Computed values

Formula & Method & Remark & Reaction energy for separately adsorbed reactants and products [eV] \\
\hline
the reaction AlH(CH3)2F* → AlH(CH3)F* + CH3* on Al-terminated Al3Ti(110) & rev-vdW-DF2 & this method puts whole depositions too far uphill & -0.04 \\